DFT results

rev-vdW-DF2 gives an adlayer of tmeda on Co(0001) (0.85 nm² cell, tmeda: tetramethylethylenediamine) a work function at an adsorbate density of 1.2 nm⁻² of 3.25 eV, a Bader net charge per adsorbed species (mean) at 1.2/nm² of 0.01 e, a work function at an adsorbate density of 2.4 nm⁻² of 3.20 eV and a Bader net charge per adsorbed species (mean) at 2.4/nm² of -0.02 e.
r2SCAN+rVV10 predicts that a free-standing (201) slab of antipolar orthorhombic (Pbca) Hf0.5Zr0.5O2 with 3 cation layers (orientation given in the axes of a 10.0 × 5.2 × 5.1 Å cell, Hf planes alternating with Zr planes, both faces clean) (remark: not checked against measurements; the film left that phase as it relaxed, and what it became depends on the search; the k-mesh can miss a band edge) has an IE (higher-E_vac face) of 6.89 eV, an ionisation energy on the lower-vacuum-level side of 6.85 eV, an electron affinity χ on the side with the higher vacuum level of 2.63 eV, an electron affinity of the surface with the lower vacuum level of 2.59 eV and a theoretical bandgap (counting any surface states) of 4.26 eV.
HSE06 + Boltzmann transport with a constant mean free path gives Ni12SrB6 [R-3m] (r2SCAN-optimized geometry) (remark: the same calculation in r2SCAN missed its lab check) a n_H(295 K) from the magnitude of the mean Hall coefficient of 3.23 ×10²² cm⁻³ and a Hall mobility per nm of mean free path at 295 K of 1.26 cm²/Vs.
r2SCAN+rVV10 gives wurtzite GaN doped with 16.7% Er on the cation sites (no applied stress, one SQS realization with cell contents Ga40Er8N48, uniformly poled (one domain)) (remark: not checked against measurements) an elastic tensor component C11 of 294 GPa, an elastic tensor component C12 of 135 GPa, an elastic tensor component C13 of 116 GPa, an elastic tensor component C33 of 289 GPa and an elastic tensor component C44 of 78 GPa.
transition-state theory on r2SCAN+rVV10 (no better than guessing on published processes) gives the initial uptake of HfCl4 after the inhibitor acetic acid (100 Pa; a full layer wherever it stays) on Si(100)-(2×1), with one H on each dimer atom versus amorphous SiO2 with 4.1 OH per nm² (precursor at 10 Pa) (remark: this method missed its lab check on sticking probabilities; first steps on ideal surfaces, not a film's selectivity; one patch of a glass that a learned potential made; the limits are for a further step that takes 1 s or no time; the slab has a lower form; this approach missed its lab check on selectivity; uptake on SiO2 may be too low) a lower bound on log10 of the ratio of the uptake rate on H-terminated Si to that on SiO2 at 150 °C of -20.1, a lower bound on log10 of the ratio of the uptake rate on H-terminated Si to that on SiO2 at 250 °C of -14.1, a high end of the range of log10(rate of uptake on Si with H termination / rate on SiO2) at 150 °C of -11.2 and a high end of the range of log10(rate of uptake on Si with H termination / rate on SiO2) at 250 °C of -9.0.
ωB97X-D3(BJ) predicts that the gas-phase protolysis Cu(Me-amd) + HI → CuI + HMe-amd (HMe-amd: N,N'-dimethylacetamidine, Me-amd: N,N'-dimethylacetamidinate) has a Cu–N bond distance (reacting bond, first reactant) of 2.03 angstrom, a MBO of the reacting Cu–N bond in reactant 1 of 0.94, a q_Hirshfeld(Cu) in the first reactant of 0.38 e, a r(H-I) for the reacting bond of reactant 2 of 1.61 angstrom and a Mayer bond order of the reacting H-I bond in the second reactant of 0.99.
ωB97M-V/SMD//B3LYP-D4 predicts that NH3-mediated Si–N bond cleavage in the Si(OH)3-N(SiH3)2 cluster model of SiN_x in water (3 added explicit waters, c(etchant) = 1 mol/L, along the associative path) (remark: this method missed its lab check) has an electronic energy of the reactant complex relative to the isolated reactants of -50.7 kJ mol⁻¹, an E_el(TS1, Si-N formation) − E_el(separated reactants) of 42.2 kJ mol⁻¹, an electronic energy of the intermediate (IM, adduct) relative to the separated-reactant asymptote of 14.3 kJ mol⁻¹, an electronic energy change from the isolated reactants to transition state 2 (Si-N bond dissociation) of 18.0 kJ mol⁻¹ and a ΔE_elec of the product complex vs. separated reactants of -55.2 kJ mol⁻¹.
r2SCAN+rVV10 gives polar Pca2₁ ZrO2 with cation-site fractions of 6.25% La and 3.12% W (unstressed, disorder represented by a single Zr29La2WO64 quasirandom cell) (remark: not checked against measurements) a unit-cell edge length a of 5.300 angstrom, a b of 5.102 angstrom and a cell parameter c of 5.119 angstrom.
HSE06 gives interstitial H near the a-HfO2/a-Al2O3 interface (z = 1.9 Å into a-Al2O3 (z = 0 at interface 2), nearest bonded atoms 1 O at q = +1 and 2 Hf at q = -1, ε_F = ε_VBM of a-HfO2, μ set by molecular H2) (remark: one site in one model; its depth differs with its charge; not checked against measurements) a formation energy of the defect with charge q = -1 of 4.17 eV.
r2SCAN-D4//ωB97X-D3(BJ) gives the gas-phase ion-pair formation e⁻ + iPrCpH → C8H11⁺ (SMILES C[C](C)C1=CC=CC1) + H⁻ + e⁻ (parent molecule: 1-isopropylcyclopentadiene) (remark: not checked against measurements) a thermochemical threshold E_th(0 K) of 8.61 eV.
r2SCAN+rVV10 predicts that RP-structured Sr5Ti4O13 ((001) film at -3% biaxial strain, space group Ccce) (remark: not checked against measurements) has a strain energy with respect to the stress-free structure of 508.0 meV per formula unit and an average in-plane stress (tensile positive) of -9.9 GPa.
RPBE gives fcc Al Σ7 (321)[-111] symmetrical tilt boundary containing Bi (one segregated atom for every 1.19 nm² of boundary) (remark: the same calculation in r2SCAN missed its lab check) a ΔE_seg for the most stable segregation site, bulk Al substitutional reference (negative = attractive) of -1.06 eV.